When tetragonal Pd$_{12}$Y$_{3}$Sb (P4/mmm) is calculated with r2SCAN, the absorption cross section per particle volume (C$_{abs}$/V) for a small sphere immersed in water, 400 to 700 nm is 11 μm²/μm³ and the absorption cross section per particle volume (C$_{abs}$/V) for a small sphere immersed in water, 700 to 1350 nm is 5.3 μm²/μm³.

We ran r2SCAN on cubic IrRuFeTi (F-43m) and found that its wavelength of the reflectance dip is 560 nm and its reflectivity at the bottom of the spectral dip is 54 %.

When orthorhombic Ga$_{2}$YLaO$_{6}$ (Pmc2$_{1}$) is calculated with r2SCAN, the mean atoms-in-molecules (AIM) charge on La is 2.14 e, the mean atoms-in-molecules (AIM) charge on Y is 2.26 e, the mean atoms-in-molecules (AIM) charge on Ga is 1.99 e and the mean atoms-in-molecules (AIM) charge on O is -1.40 e.

When TlCuZrTeS2 (Cmcm) is calculated with r2SCAN+rVV10, the mean atoms-in-molecules (AIM) charge on Tl is 0.63 e, the mean atoms-in-molecules (AIM) charge on Cu is 0.29 e, the mean atoms-in-molecules (AIM) charge on Zr is 2.03 e, the mean atoms-in-molecules (AIM) charge on Te is -0.75 e and the mean atoms-in-molecules (AIM) charge on S is -1.10 e.

When orthorhombic SiSeS (Cmmm) is calculated with r2SCAN+rVV10, the m$_{h}$* along c is 0.45 m₀.

When SrPd4O8 (R-3m) is calculated with r2SCAN, the m$_{e}$* in the ab plane is 4.0 m₀ and the electron effective mass along c is 17 m₀.

We ran r2SCAN + SOC on C12H14Cl2O4 (C2/c) and found that its spin-splitting energy ΔE (VB) is 0.00 meV, its α (VB spin splitting) is 0.00 eV Å, its SOC-induced conduction-band spin splitting is 0.00 meV and its conduction-band spin-splitting coefficient α is 0.00 eV Å.

We ran r2SCAN on tetragonal Sn$_{2}$InSc$_{2}$ (P4/mbm) and found that its 3d orbital population per Sc atom (occupied states) is 1.9, its Sc 3d-band center vs. E$_{F}$ (occupied states) is -1.81 eV, its 5s orbital population per In atom (occupied states) is 1.2, its In 5s-band center vs. E$_{F}$ (occupied states) is -5.80 eV, its 5p orbital population per In atom (occupied states) is 2.2 and its In 5p-band center vs. E$_{F}$ (occupied states) is -3.59 eV.

We ran r2SCAN on tetragonal CuRhSi (P4/nmm) and found that its EFG V$_{zz}$ (Si) is -0.41 ×10²¹ V/m² and its asymmetry parameter η of the Si EFG tensor is 0.00.

We ran r2SCAN+U on CuPtGaO4 (Imma) and found that its volume is 11.1 Å³/atom.

When tetragonal Sn$_{3}$Ba$_{4}$O$_{10}$ (I4/mmm) is calculated with r2SCAN + SOC, the r²SCAN bandgap including SOC is 2.20 eV.

We ran r2SCAN on tetragonal Sn$_{2}$InMg$_{9}$ (P4/mmm) and found that its EFG V$_{zz}$ (In) is -2.04 ×10²¹ V/m², its asymmetry parameter η of the In EFG tensor is 0.00, its In quadrupolar coupling constant C$_{Q}$ (absolute value) is 38.1 MHz, its highest NQR transition frequency for In is 6.35 MHz, its EFG V$_{zz}$ (Sn) is 0.89 ×10²¹ V/m² and its asymmetry parameter η of the Sn EFG tensor is 0.00.